Computed values

Crystal, Space group, Case, Functional, Remark, Surface energy [J/m2]
trigonal MoVC₂(101̄0), No. 164, 7.4-Å-thick slab, r2SCAN+D3(BJ)-ATM, -, 2.42
rhombohedral MgPbF₆(112̄0), No. 148, 10.6-Å-thick slab, r2SCAN+SOC, doubtful: it includes the strain energy of another functional's geometry, 0.72
orthorhombic Y₂S₃(010), No. 62, 7.7-Å-thick slab, r2SCAN+D3(BJ), -, 1.02
tetragonal SrRhZn(100), No. 129, 9.0-Å-thick slab, PET-OMAD-S (machine-learned potential), -, 0.91
MgZn2-type Mg₂Eu(101̄0), -, 16.2-Å-thick slab, r²SCAN, -, 0.66
hexagonal Zr₃Co₂PdAl₃(101̄0), No. 189, 6.0-Å-thick slab, r²SCAN, -, 2.29
trigonal BaInTeO₆(112̄0), No. 149, 10.9-Å-thick slab, r²SCAN, -, 1.00
epsilon-In₂S₃(112̄0), -, 6.6-Å-thick slab, MACE-MPA-0 (machine-learned potential), -, 0.35
trigonal NiAgCu₄(101̄0), No. 164, 9.0-Å-thick slab, HSE06, doubtful: it includes the strain energy of another functional's geometry, 1.12
hexagonal Ti₆CuGa₂(101̄0), No. 189, 18.8-Å-thick slab, r²SCAN, -, 2.20
tetragonal Cu₅Al₂Si(100), No. 139, 3.8-Å-thick slab, GGA-PBEsol, -, 1.47
Ta4W5Mo, P4/mmm, "(110) surface, 4.5 Å film", HSE06, doubtful: it includes the strain energy of another functional's geometry, 3.34
orthorhombic PtAu₄Ag(010), No. 36, 14.8-Å-thick slab, HSE06, doubtful: it includes the strain energy of another functional's geometry, 0.97
tetragonal MgPtIn(110), No. 107, 14.7-Å-thick slab, rev-vdW-DF2, doubtful: it includes the strain energy of another functional's geometry, 0.87
tetragonal Zn₅S₄Te(100), No. 82, 8.7-Å-thick slab, r2SCAN+D3(BJ), -, 1.10
Ti2NbZn, I4/mmm, "(100) surface, 5.9 Å film", GGA-PBEsol, -, 2.08